Computed values

We ran r²SCAN on Co2 N3 Nb1 Sr1 (space group Cmmm) and found that its crystal density is 5.34 g/cm3, its E_hull (compound itself excluded from the hull) is 51 meV per atom, its cohesive energy per atom is 5.29 eV per atom and its Fermi-level density of states is 0.34 per eV per atom. We ran r²SCAN on Ge1 O4 Ti1 (space group P2/c) and found that its formation enthalpy is -2.54 eV per atom.